DFT results

Task: estimate the ωB97M-V/SMD//B3LYP-D4 result for the intermediate in the aqueous cleavage of the Ge-H bond of GeH(SiH3)(OH)-H (a cluster model of SiGe) by HF2⁻ (3 further explicit waters, etchant at 1 mol/L, associative path; at this point: adduct).
Answer: WBI(Ge–H_leaving) 0.94, q_IAO(central Ge) 0.66 e, leaving-hydrogen IAO charge -0.10 e and WBI(Ge–F, new bond) 0.25

Q: What does ωB97M-V/SMD//B3LYP-D4 give for the transition state in the aqueous cleavage of the Ge-H bond of GeH(GeH3)2-H (a cluster model of germanium) by HF with H3O⁺ (3 further explicit waters, etchant at 1 mol/L, its parts already together, direct path with no adduct; at this point: Ge-F forms, Ge-H breaks and 3 H transfers)?
A: The WBI(Ge–H_leaving) is 0.41, the q_IAO(central Ge) is 0.37 e, the leaving-hydrogen IAO charge is -0.14 e and the WBI of the forming Ge–F bond is 0.20.

Task: estimate the ωB97M-V/SMD//B3LYP-D4 result for the first intermediate in the aqueous cleavage of the Ge-H bond of Ge(SiH3)(OH)2-H (a cluster model of SiGe) by OH⁻ (3 further explicit waters, etchant at 1 mol/L, associative path; at this point: adduct).
Answer: WBI(Ge–H_leaving) 0.88, q_IAO(central Ge) 1.00 e and leaving-hydrogen IAO charge -0.14 e

Task: estimate the ωB97M-V/SMD//B3LYP-D4 result for the transition state in the aqueous cleavage of the Ge-H bond of GeH(SiH3)2-H (a cluster model of SiGe) by F⁻ (3 further explicit waters, etchant at 1 mol/L, direct path with no adduct; at this point: Ge-O forms, Ge-H breaks and H transfer).
Answer: WBI(Ge–H_leaving) 0.04, q_IAO(central Ge) 0.51 e, leaving-hydrogen IAO charge -0.54 e and WBI of the forming Ge–O bond 0.04

Q: What does ωB97M-V/SMD//B3LYP-D4 give for the third transition state in the aqueous oxidation of the Ge-H bond of GeF3-H by HO2⁻ (3 further explicit waters, etchant at 1 mol/L, multistep oxidation; at this point: Ge-O forms)?
A: The WBI(Ge–H_leaving) is 0.85, the q_IAO(central Ge) is 1.56 e, the leaving-hydrogen IAO charge is -0.14 e and the WBI of the forming Ge–O bond is 0.06.

Task: estimate the ωB97M-V/SMD//B3LYP-D4 result for the second transition state in the aqueous oxidation of the Ge-H bond of GeF3-H by peracetic acid (3 further explicit waters, etchant at 1 mol/L, multistep oxidation; at this point: Ge-O forms).
Answer: WBI(Ge–H_leaving) 0.85, q_IAO(central Ge) 1.59 e, leaving-hydrogen IAO charge -0.11 e and WBI of the forming Ge–O bond 0.07

Q: What does ωB97M-V/SMD//B3LYP-D4 give for the first intermediate in the aqueous oxidation of the Ge-H bond of GeF3-H by HO2⁻ (3 further explicit waters, etchant at 1 mol/L, multistep oxidation; at this point: adduct)?
A: The WBI(Ge–H_leaving) is 0.87, the q_IAO(central Ge) is 1.61 e, the leaving-hydrogen IAO charge is -0.10 e and the WBI(Ge–O, new bond) is 0.41.

Task: estimate the ωB97M-V/SMD//B3LYP-D4 result for the transition state in the aqueous cleavage of the Ge-H bond of GeH(GeH3)2-H (a cluster model of germanium) by HF (2 further explicit waters, etchant at 1 mol/L, direct path with no adduct; at this point: Ge-F forms, Ge-H breaks and H transfer).
Answer: WBI(Ge–H_leaving) 0.49, q_IAO(central Ge) 0.42 e, leaving-hydrogen IAO charge -0.25 e and WBI of the forming Ge–F bond 0.30

Q: What does ωB97M-V/SMD//B3LYP-D4 give for the transition state in the aqueous cleavage of the Ge-H bond of Ge(GeH3)2(OH)-H (a cluster model of germanium) by water (3 further explicit waters, in pure water, direct path with no adduct; at this point: Ge-O forms, Ge-H breaks and 3 H transfers)?
A: The WBI(Ge–H_leaving) is 0.48, the q_IAO(central Ge) is 0.75 e, the leaving-hydrogen IAO charge is -0.28 e and the WBI of the forming Ge–O bond is 0.65.

Task: estimate the ωB97M-V/SMD//B3LYP-D4 result for the transition state in the aqueous oxidation of the Ge-H bond of GeH(GeH3)2-H (a cluster model of germanium) by HO2⁻ (6 further explicit waters, etchant at 1 mol/L, one-step oxidation; at this point: Ge-O forms, H-O forms, Ge-H breaks and O-O breaks) (remark: probably too high, as this functional overestimates saddles with a long O-O bond).
Answer: WBI(Ge–H_leaving) 0.62, q_IAO(central Ge) 0.18 e, leaving-hydrogen IAO charge 0.06 e and WBI of the forming Ge–O bond 0.16

Task: estimate the ωB97M-V/SMD//B3LYP-D4 result for the transition state in the aqueous cleavage of the Ge-H bond of GeH3-H by HF (3 further explicit waters, etchant at 1 mol/L, direct path with no adduct; at this point: Ge-F forms, Ge-H breaks and 4 H transfers).
Answer: WBI(Ge–H_leaving) 0.46, q_IAO(central Ge) 0.65 e, leaving-hydrogen IAO charge -0.23 e and WBI of the forming Ge–F bond 0.32

Q: What does ωB97M-V/SMD//B3LYP-D4 give for the transition state in the aqueous cleavage of the Ge-H bond of GeH(GeH3)2-H (a cluster model of germanium) by F⁻ (4 further explicit waters, etchant at 1 mol/L, direct path with no adduct; at this point: Ge-F forms, Ge-H breaks and H transfer)?
A: The WBI(Ge–H_leaving) is 0.22, the q_IAO(central Ge) is 0.52 e, the leaving-hydrogen IAO charge is -0.25 e and the WBI of the forming Ge–F bond is 0.44.

Task: estimate the ωB97M-V/SMD//B3LYP-D4 result for the transition state in the aqueous oxidation of the Ge-H bond of GeH(GeH3)(OH)-H (a cluster model of germanium) by H2O2 (3 further explicit waters, etchant at 1 mol/L, one-step oxidation; at this point: Ge-O forms, H-O forms, Ge-H breaks, O-O breaks and 4 H transfers) (remark: probably too high, as this functional overestimates saddles with a long O-O bond).
Answer: WBI(Ge–H_leaving) 0.59, q_IAO(central Ge) 0.75 e, leaving-hydrogen IAO charge 0.01 e and WBI of the forming Ge–O bond 0.11

Task: estimate the ωB97M-V/SMD//B3LYP-D4 result for the transition state in the aqueous cleavage of the Ge-H bond of Ge(SiH3)3-H (a cluster model of SiGe) by HF2⁻ (3 further explicit waters, etchant at 1 mol/L, direct path with no adduct; at this point: Ge-F forms, Ge-H breaks and H transfer).
Answer: WBI(Ge–H_leaving) 0.33, q_IAO(central Ge) 0.20 e, leaving-hydrogen IAO charge -0.25 e and WBI of the forming Ge–F bond 0.34

Q: What does ωB97M-V/SMD//B3LYP-D4 give for the intermediate in the aqueous cleavage of the Ge-H bond of Ge(GeH3)(OH)2-H (a cluster model of germanium) by HF2⁻ (3 further explicit waters, etchant at 1 mol/L, associative path; at this point: adduct)?
A: The WBI(Ge–H_leaving) is 0.90, the q_IAO(central Ge) is 1.06 e, the leaving-hydrogen IAO charge is -0.12 e and the WBI(Ge–F, new bond) is 0.37.